SnNpTlSe3 (P21/m) | r2SCAN+rVV10 | magnetisation μ0M 0.26 T
In4FeCa (Pmma) | DFT-r2SCAN | calcium electric field gradient (Vzz) 1.43 ×10²¹ V/m² | asymmetry parameter of the electric field gradient at Ca 0.59 | magnitude of the Ca quadrupole coupling constant 1.41 MHz | highest Ca NQR frequency 0.290 MHz | iron electric field gradient (Vzz) -3.21 ×10²¹ V/m² | asymmetry parameter of the electric field gradient at Fe 0.04